First-principles data

According to PBEsol, the (10-10) ZrIrP surface (space group P-62m) (5.5 Å film) has a surface energy of 2.39 J m⁻².